First-principles data

IrNiSn4 [R-3m, no. 166] was studied in hybrid DFT (HSE06), where its lowest q = 0 optical phonon frequency ν_opt (minus sign if imaginary) equals 65.38 cm^-1.

Within HISS, Sr2Sb2O5 [C2/m] is found to have a lowest q = 0 optical phonon frequency ν_opt (minus sign if imaginary) of 42.17 cm^-1.